DFT results

crystal, space group, case, theory, remark, result
FrCsMn2Br6, "P-6m2, #187", -, LDA+U, not the ground state, transverse speed of sound in a polycrystal 1.254 km/s; elastic Debye temperature 134.4 K
CaRuRhC2, "I-4m2, #119", "(100) surface, t_film = 7.4 Å", r²SCAN+SOC, -, work function 4.6 eV
Rh8Pt3, "C2/m, #12", "Au atom occupying a Rh lattice site (site 1 of 4), on 1 of 24 sublattice sites", optPBE-vdW, -, density of states within about 0.4 eV of the Fermi level 1.548 states/eV per atom
CmO2, "Fm-3m, #225", "N atom occupying an O lattice site, on 1 of 16 sublattice sites", hybrid DFT (HSE06), -, net spin moment of the cell 47 μB; largest spin moment on one atom 6.276 μB
Bi4Se2S, "R-3m, #166", "neutral Bi-on-Se antisite, 28-atom simulation cell, with respect to the elemental phases", rVV10, -, formation energy 1.0 eV
Rb2AgBr3Cl, "Amm2, #38", -, DFT (LDA), -, density of states within about 0.4 eV of the Fermi level 0.294 states/eV per atom; shear modulus (Hill average) 8.42 GPa; Young's modulus (Hill average) 21.48 GPa; Poisson's ratio (Hill average) 0.276
SrPdIn, "Pnma, #62", "(001) surface, t_film = 4.2 Å", DFT-PBEsol, -, work function 2.6 eV
K2FeO6I, "Fm-3m, #225", "neutral Fe-on-I antisite, supercell of 40 atoms", PBEsol+DMFT, not the ground state, largest lasting moment of a d shell in the paramagnet 4.561 μB; largest instantaneous moment of a d shell 4.612 μB
FeCo4Ni3, R3m, -, GAM, -, density of states within about 0.2 eV of the Fermi level 1.061 states/eV per atom; spin polarisation near the Fermi level -74.87 %; largest spin moment on one atom 2.719 μB
ZrTa2NbN4, "P-6m2, #187", "(11-20) surface, t_film = 7.5 Å", hybrid DFT (HSE06), -, work function 4.0 eV
CsTiO6I, P312, "(11-20) surface, 7.8 Å film", r²SCAN+D3(BJ), -, surface energy 0.7 J/m2
PtCu2Al2, "P3m1, #156", "(11-20) surface, t_film = 6.1 Å", HISS+SOC, -, theoretical band gap 0.0 eV